α-quartz germanium(IV) oxide (P3_121), vacancy–S complex (V_{O}–S_{O}), in the lowest form on its migration path by DFT-PBEsol (remark: a rival form or path lies close; depends on the cell's size; not checked against measurements) -> relaxation volume (charge +2, Fermi level at the valence band top) -3.6 Å³, relaxation volume (charge +2, Fermi level at the conduction band bottom) 6.4 Å³
amorphous oxide with a metal composition of In:Ga:Zn = 1:1:4, Zn atom (bonded to 4 O; 3.40 Å from the defect) at an O vacancy holding one H (charge +1; as H on metal; the missing O was bonded to 2 Ga and 2 Zn; nearest metals Ga at 1.8 Å, Ga at 1.9 Å, Zn at 2.5 Å, Zn at 2.7 Å and Zn at 3.3 Å) by DFT (r2SCAN) (remark: not checked against measurements; a learned potential made the glass; includes a lasting rearrangement of the glass; without the cell's charged background, about 0.2 eV higher per unit of positive charge; with the core hole its sign may differ) -> initial-state Zn 1s binding-energy shift (relative to its element's mean in the defect-free film) -0.10 eV, initial-state Zn 1s binding-energy shift (relative to the same atom without the defect) 0.01 eV